1. amorphous SiO2 with 4.1 OH per nm², Sn atom (in a molecule with no bond to the surface; bonded to 4 N) of intact adsorbed Sn(NMe2)4, coverage 0.69 per nm²: r²SCAN ΔSCF on r²SCAN+rVV10 geometries (remark: not checked against measurements; one small patch, and a learned potential made the glass; the surface is metastable, as it has a lower form; at best metastable, as a reacted form is lower) core-level Sn 3d5/2 binding-energy shift (relative to Sn bonded to 4 N in gaseous Sn(NMe2)4) 0.92 eV, initial-state part of the Sn 3d5/2 shift (relative to Sn bonded to 4 N in gaseous Sn(NMe2)4) 1.50 eV, final-state (screening) part of the Sn 3d5/2 shift (relative to Sn bonded to 4 N in gaseous Sn(NMe2)4) -0.58 eV